Calculated properties

crystal; symmetry; case; functional; remark; binding energy of interstitial O to the vacancy (positive if they attract, without zero-point energy) [eV]; binding energy of interstitial O to the vacancy (positive if they attract, with zero-point energy from r2SCAN) [eV]
Nb₂N (diniobium nitride); P-31m; oxygen trapped by the nitrogen vacancy, lowest in energy of the symmetry-distinct N sites, O–Nb coordination number 6; PBEsol on rescaled r²SCAN geometries; "not checked against measurements; includes the vacancy's move to another kind of site"; 1.75; 1.75